Calculated properties

According to r²SCAN, alpha-Zn3P2 (space group P42/nmc) (-2.4% uniaxial strain along [001]) has a hole effective mass m$_{h}$* harmonically averaged over directions of 0.240 m_e, a strain energy E$_{s}$ of 2.709 meV per atom and an axial stress under uniaxial loading (tensile positive) of -1.866 GPa. According to GGA-PBEsol, ZrTiO$_{4}$ (space group I4$_{1}$md) has a hole effective mass m$_{h}$* harmonically averaged over directions of 2.127 m_e. At the BEEF-vdW level, Tl$_{3}$WO$_{3}$F$_{3}$ (space group R3) (at 8 GPa) shows a hole effective mass m$_{h}$* harmonically averaged over directions of 1.768 m_e. At the r²SCAN+rVV10 level, Pb$_{2}$GeCl$_{6}$ (space group C2/m) (on the lattice of Pb2GeBr6) shows a hole effective mass m$_{h}$* harmonically averaged over directions of 1.736 m_e. According to LDA, HfGeO$_{4}$ (space group P-4m2) (remark: doubtful) has a hole effective mass m$_{h}$* harmonically averaged over directions of 1.643 m_e. At the TASK level, Cs$_{4}$Au$_{2}$AsP (space group Amm2) (-2.4% uniaxial strain along [100], other dimensions held) shows a hole effective mass m$_{h}$* harmonically averaged over directions of 1.164 m_e. According to GLLB-SC, titanite-type CaGe$_{2}$O$_{5}$ (space group C2/c) (at 4 GPa) has a hole effective mass m$_{h}$* harmonically averaged over directions of 2.787 m_e. At the optPBE-vdW level, C10Br8N2 (space group P21/c) (at 2 GPa) (remark: doubtful) shows a hole effective mass m$_{h}$* harmonically averaged over directions of 2.796 m_e. According to HSE, Ca2OF2 (space group P-3m1) (remark: doubtful) has a hole effective mass m$_{h}$* harmonically averaged over directions of 2.375 m_e. According to vdW-DF-C09, AuCN (space group R3m) has a hole effective mass m$_{h}$* harmonically averaged over directions of 1.078 m_e, a C$_{11}$ of 30.27 GPa, a C$_{12}$ of 9.81 GPa, a C$_{13}$ of 18.02 GPa and a C$_{33}$ of 756.9 GPa. At the mTASK level, C$_{6}$H$_{4}$N$_{2}$O (space group P2$_{1}$/c) (at 0.5 GPa) (remark: doubtful) shows a hole effective mass m$_{h}$* harmonically averaged over directions of 4.429 m_e. According to LDA, Na2SeO4 (space group Cmcm) (-0.75% uniaxial strain along [010]) has a hole effective mass m$_{h}$* harmonically averaged over directions of 3.008 m_e. According to LDA, Li$_{2}$Tl$_{2}$SiS$_{6}$ (space group Cc) has a hole effective mass m$_{h}$* harmonically averaged over directions of 1.049 m_e. According to mBJ, Cd$_{3}$Mg$_{3}$S$_{2}$Se$_{4}$ (space group P3m1) has a hole effective mass m$_{h}$* harmonically averaged over directions of 0.660 m_e. At the r²SCAN+D3(BJ) level, CaAu$_{2}$GeS$_{2}$Se$_{2}$ (space group C2) (+2.4% biaxial strain in the (100) plane) shows a hole effective mass m$_{h}$* harmonically averaged over directions of 0.597 m_e, a strain energy E$_{s}$ of 3.819 meV per atom and an average in-plane stress (σ$_{xx}$ + σ$_{yy}$)/2 (tensile > 0) of 1.068 GPa. According to SCAN+rVV10, MgB$_{4}$ (space group Pnma) (-1.2% biaxial strain in the (100) plane) has a hole effective mass m$_{h}$* harmonically averaged over directions of 0.223 m_e.